Simulation summary

| Compound | Theory | Remark | Result |
|---|---|---|---|
| adsorbed SiClCH3 on the Ru/Si-terminated (110) surface of CsCl-type RuSi | rev-vdW-DF2 | - | shortest Si–Ru bond length between adsorbate and surface 2.45 Å; nearest-neighbor distance from adsorbate Si to surface Si 2.92 Å; d_C–H of the adsorbed species 1.10 Å; d_C–Si of the adsorbed species 1.88 Å; d_Si–Cl of the adsorbed species 2.12 Å |
| SiHF on the (0001) surface of ruthenium | rev-vdW-DF2 | a bond is so stretched that an adsorbate may be little more than its pieces; some starts fell apart, so it may be short-lived | shortest Si–Ru bond length between adsorbate and surface 2.36 Å; shortest H–Ru bond length between adsorbate and surface 1.68 Å; d_F–Si of the adsorbed species 1.60 Å |